DFT results

When zirconium titanium carbide (Zr3TiC) in #221 is calculated with HSE06, the average DOS within approximately ±0.2 eV of the Fermi level is 1.046 states/eV per atom, the modulus of rigidity (Hill average) is 60.82 GPa, the modulus of elasticity (Hill average) is 159.0 GPa, the single-crystal elastic constant C11 is 220.3 GPa, the single-crystal elastic constant C12 is 96.17 GPa and the single-crystal elastic constant C44 is 59.99 GPa.
We ran r²SCAN on BaAu2Ni in R-3m and found that its average DOS within approximately ±0.2 eV of the Fermi level is 0.650 states/eV per atom, its Fermi velocity averaged over the Fermi surface is 4.182 10⁵ m/s, its polarization-averaged intraband plasma energy is 4.438 eV, its free-carrier plasma energy in the ab plane is 5.248 eV, its intraband plasma energy for polarisation parallel to the c axis is 1.999 eV and its directionally averaged resistivity–mean free path product is 14.29 10⁻¹⁶ Ω m².
When the Hf-Rh-Ni compound Hf2RhNi in #123 is calculated with HSE06, the average DOS within approximately ±0.2 eV of the Fermi level is 0.754 states/eV per atom.
We ran PBEsol+SOC on TiAgAl in P63/mmc and found that its average DOS within approximately ±0.2 eV of the Fermi level is 0.967 states/eV per atom.
We ran WC on the Nb-Cr compound Nb6Cr in #12 (+1% [100] uniaxial strain) and found that its average DOS within approximately ±0.2 eV of the Fermi level is 1.292 states/eV per atom.
When Hf2Nb2Al3 in P6/mmm is calculated with PBEsol, the average DOS within approximately ±0.2 eV of the Fermi level is 0.848 states/eV per atom, the modulus of rigidity (Hill average) is 75.04 GPa, the modulus of elasticity (Hill average) is 190.9 GPa, the single-crystal elastic constant C11 is 274.4 GPa, the single-crystal elastic constant C12 is 68.15 GPa and the single-crystal elastic constant C13 is 85.91 GPa.
When the Pd-Au-In compound PdAuIn2 in #123 (under 5 GPa) is calculated with PBEsol, the average DOS within approximately ±0.2 eV of the Fermi level is 0.246 states/eV per atom and the Fermi velocity averaged over the Fermi surface is 11.19 10⁵ m/s.
We ran r²SCAN on CaAl2Ga4 in I4/mmm (on the lattice of CaMg2Ga4) and found that its average DOS within approximately ±0.2 eV of the Fermi level is 0.422 states/eV per atom.
We ran PBEsol on Ti4CuAg in P4/mmm and found that its average DOS within approximately ±0.2 eV of the Fermi level is 0.636 states/eV per atom, its polarization-averaged intraband plasma energy is 3.154 eV, its free-carrier plasma energy in the ab plane is 3.168 eV, its intraband plasma energy for polarisation parallel to the c axis is 3.126 eV, its directionally averaged resistivity–mean free path product is 16.83 10⁻¹⁶ Ω m² and its bulk resistivity × MFP, basal plane is 15.60 10⁻¹⁶ Ω m².
We ran LDA on CuAl5 in Pmmm (on the lattice of AgAl5) and found that its average DOS within approximately ±0.2 eV of the Fermi level is 0.376 states/eV per atom.
When TaVSi2P2 in #99 is calculated with HSE06, the average DOS within approximately ±0.2 eV of the Fermi level is 0.153 states/eV per atom.
We ran r²SCAN+rVV10 on the Hf-Cr-In compound Hf2CrIn in #123 (+1.6% [100] uniaxial strain) and found that its average DOS within approximately ±0.2 eV of the Fermi level is 0.599 states/eV per atom, its Fermi velocity averaged over the Fermi surface is 3.419 10⁵ m/s, its total energy per atom referenced to zero strain is 2.236 meV per atom and its axial stress under uniaxial loading (tensile positive) is 2.272 GPa.